Simulation summary

Compound, Case, Functional, Remark, Mean length of the stretching bonds [Å]
α-cristobalite SiO2(101) slab bearing 4.9 single silanols (≡Si-OH) per square nanometer of surface, "band of the Si-O stretch of OH bonded to Hf and Si (one mode per cell) at the reacting site after the step O-HfCl3* + tBuOH → O-HfCl2(OtBu)* + HCl (earlier: HfCl4 binds at O-H and loses Cl as HCl), computational cell 1.6 nm² in area", rev-vdW-DF2, the product may have lower forms, 1.683